DFT-PBEsol run on Ni₂Mo₃O₈ (space group P6₃mc, No. 186), substitutional Fe impurity at the Ni site (4-fold site), 1 in 4 (remark: doubtful: a label or description may not fit the structure that was computed) finished: DOS within ~0.4 eV of EF = 0.357 states/eV per atom, spin polarization near the Fermi level = -56.09 %, cell spin magnetic moment = 9.999 μ_B, largest local spin magnetic moment μ_spin = 3.609 μ_B
EV93 run on Ca₂Au₄Ga₃Sn (space group P4̄m2, No. 115), neutral vacancy on the Au sublattice (site 2 of 3), 30-atom cell finished: DOS within ~0.4 eV of EF = 0.422 states/eV per atom
PET-MAD-S 1.6 (machine-learned potential) run on Cd₆Zn₃HgSe₂Te₈ (space group Pm, No. 6) finished: ΔEf = -0.6 eV atom⁻¹
DFT (r2SCAN) run on Ge2Si5C5Sn2 (space group R3m) finished: a-axis lattice constant = 3.427 Å, lattice parameter c = 60.60 Å
DFT (r2SCAN) run on Ga6P2As3Sb (space group Pmm2), neutral As vacancy (site 2 of 2), 24-atom cell, from the pure elements finished: defect formation energy = 3.4 eV
PBEsol+DMFT run on TiMoCu (space group P4/nmm) finished: largest long-lived d-shell local moment in the paramagnetic state = 0.095 μ_B, max. d-shell μ_inst = 1.747 μ_B, quasiparticle mass enhancement 1/Z = 1.114
DFT (r2SCAN) run on CeRu₄Sn₆(001) surface (space group I4̄2m, No. 121), 9.7 Å film finished: mean NN distance = 2.572 Å, distance between the top and bottom atomic planes of the slab = 8.785 Å, min. internuclear distance = 2.484 Å
WC run on Ca2CrTaO6 (space group C2/m), neutral Cr vacancy, 40-atom cell (remark: not the ground state) finished: cell spin magnetic moment = 6 μ_B, largest local spin magnetic moment μ_spin = 2.045 μ_B
DFT-PBEsol run on Ba₃MgZn₅Sb₆ (space group P31m, No. 157) finished: average volume per atom = 29 Å³ per atom
DFT-PBEsol run on D03 Fe₃Ga (space group Fm3̄m, No. 225), substitutional Pb impurity at the Ga site, 1 in 8 (remark: doubtful) finished: cell spin magnetic moment = 47.05 μ_B
MACE-MPA-0 (machine-learned potential) run on CoNi2Cu3Al6 (space group Cmmm) finished: ΔEf = -0.4 eV atom⁻¹
HSE03 run on HfZr₄N(110) surface (space group P1̄, No. 2), 7.4 Å film finished: DOS within ~0.2 eV of EF = 0.796 states/eV per atom
hybrid DFT (HSE06) run on La₄CuZn (space group P4/mmm, No. 123) finished: DOS within ~0.4 eV of EF = 0.916 states/eV per atom
DFT-PBEsol run on ZrTiAs₂Te₂(100) surface (space group Imm2, No. 44), 7.2 Å film finished: mean NN distance = 2.659 Å, distance between the top and bottom atomic planes of the slab = 6.310 Å, min. internuclear distance = 2.565 Å
DFT-PBEsol run on Ti₅V₃C₄ (space group Cm, No. 8), neutral vacancy on the C sublattice (site 1 of 4), 36-atom cell finished: DOS within ~0.4 eV of EF = 0.760 states/eV per atom
hybrid DFT (HSE06) run on CaYNi₂As₂ (space group P3̄m1, No. 164), neutral vacancy on the Ca sublattice, 24-atom cell, from the pure elements (remark: doubtful: it includes the strain energy of another functional's geometry) finished: defect formation energy = 4.0 eV